Simulation summary

According to CCSD(T)//ωB97X-D3(BJ), the formation of Zn(C<sub>2</sub>H<sub>4</sub>)(C<sub>2</sub>H<sub>5</sub>) and H<sub>2</sub>O from Zn(C<sub>2</sub>H<sub>5</sub>)<sub>2</sub> and OH via gas-phase abstraction has a ΔH<sub>rxn</sub> at 298 K of -104.9 kJ mol⁻¹.

According to PBE0-D3(BJ), the gas-phase reaction MoOF3 + NH3 → MoOF2(NH2) + HF (remark: not checked against measurements) has an enthalpy of reaction at 298 K of 21.4 kJ mol⁻¹ and an entropy of reaction at 298 K and 1 bar of -14 J/(mol K).